## hexagonal gallium(III) nitride, fluorine–arsenic defect pair (F_N–As_N), charge +1, spin 1/2, about C1 symmetry, nucleus: Ga with 4 N at 1.93 to 1.95 Å, 5.1 Å from the atom with the most spin
r²SCAN on HSE06 geometries results
remark: this charge is never the stable one
⁶⁹Ga quadrupolar coupling constant CQ: -5.49 MHz
integrated spin magnetization in the atom's Voronoi volume: 0.008 electrons